First-principles data

Formula	Symmetry	System	Theory	E$_{vac}$ − E$_{CBM}$ [eV]
(0 0 1)-oriented Mo1 N3 Y1 surface	C2/c	d$_{slab}$ = 5.8 Å	r²SCAN	3.64
In4Se3S	-	Ga substituting for In (site 1 of 4) in a sheet, 25% Ga	HSE06	4.13
Al1 O3 Si1	-	(10$\bar{1}$0) thin film, with a thickness of about 8 Å, orientation given in the ordered crystal's own axes	rVV10	2.58
S1 Se1 Zr1	P2/m	two-dimensional crystal, 2 monolayers	r2SCAN+rVV10	5.37
In2TeMoO8	Cmmm	(010) surface, 6.9 Å film	GGA-PBEsol	4.83
In3Ga3SSe5	-	sheet	HSE12	3.79
Hf2 S4 Se2 Zr1	-	two-dimensional crystal	mBEEF	5.24
(1 1 0)-oriented ordered In$_{0.5}$Al$_{0.5}$S surface	C2/m	d$_{slab}$ = 10.1 Å	LDA	4.47